Calculated properties

compound, space group, case, lab value, method, remark, energy of formation [eV/atom]
CdZnSeTe, P3m1, -, -, MACE-MPA-0 (machine-learned potential), -, -0.58
PtSnS₃Se, Pm, "two-dimensional structure, 1 monolayer", -, PET-OMAD-S+D3(BJ) (machine-learned potential), -, -0.38
SnHfCaBaO₆, I-4, -, -, PBEsol, -, -2.83
GaMn, P2₁3, -, -, PET-OMat-S (machine-learned potential), -, -0.06
ZrNbN2, Pmma, -, -, PBE, doubtful: it includes the strain energy of another functional's geometry, -1.38
NbV₂B₃, P-3m1, -, -, RPBE, -, -0.46
Ga₃AlIn₂N₆, P1, -, -, PBEsol, -, -0.53
ordered CdS₀.₅Se₀.₅, R3m, -, -, r2SCAN, -, -0.77
AlB₃P₄, P-43m, -, -, SCAN, -, -0.29
Sn₈Ge₄PbSi₃, P3m1, -, -, r²SCAN+rVV10, doubtful: it includes the strain energy of another functional's geometry, 0.19
Ni₂PdPtSi₂Ge₂, Pm, -, -, PBEsol, -, -0.52
AlInZnS₄, R3m, -, -, PET-MAD-S 1.6 (machine-learned potential), -, -0.96
TaVNb4N6, P-62m, -, -, PBE, doubtful: it includes the strain energy of another functional's geometry, -1.17
Ta₄Zr₃C₇, C2/m, -, -, PET-OMat-S (machine-learned potential), -, -0.80
MoSi2-type Al₂Fe, I4/mmm, -, Al2Fe (P-1): formation enthalpy -18.9 kcal/mol (298 K), LDA, -, -0.39
ordered Cd₀.₅Zn₀.₅Se, R3m, -, -, LDA, doubtful: it includes the strain energy of another functional's geometry, -0.56
Ti2NbN3, I4/mmm, -, -, PBEsol, doubtful: it includes the strain energy of another functional's geometry, -1.91
HfGeSi₄N₈, Pm, -, -, PBE, doubtful: it includes the strain energy of another functional's geometry, -0.91
Pb₃C₂Ge, P3m1, -, -, PET-MAD-S 1.6 (machine-learned potential), -, 1.14
ordered SnS₀.₅Se₁.₅, Pc, "two-dimensional structure, 1 monolayer", -, PET-MAD-S 1.6+D3(BJ) (machine-learned potential), -, -0.40
Au₃K₂, Immm, -, -, PBE, doubtful: it includes the strain energy of another functional's geometry, -0.31
SnSi₂CGe₂, P3m1, -, -, PBEsol+D3(BJ), doubtful: it includes the strain energy of another functional's geometry, 0.26
3R-MoSSe, R3m, -, -, PBE+D3(BJ), -, -0.84
BaCaLiMgZn2, Pm, -, -, SevenNet-0 (machine-learned potential), -, -0.15
Pd4GeSi3, Pm, -, -, PBEsol, -, -0.59
orthorhombic vanadia, Pmmn, "two-dimensional structure, 1 monolayer", -, r²SCAN+rVV10, -, -2.41
LuNaO₂, I4₁/amd, -, -, MACE-MPA-0 (machine-learned potential), -, -3.01
Nb3As, Pm-3n, -, -, PBEsol, -, -0.42
SnPbSr₃Ba₃O₂, P-4m2, -, -, PBE, doubtful: it includes the strain energy of another functional's geometry, -1.38
monoclinic gallia, -, -, formation enthalpy -1080 kJ/mol (298 K), SevenNet-0 (machine-learned potential), -, -1.89
In₆Te₂SeS₃, Cm, -, -, r²SCAN+D4, -, -0.61
Bi₃SbS₂Te₂Se₂, Cm, -, -, r²SCAN+D3(BJ), -, -0.36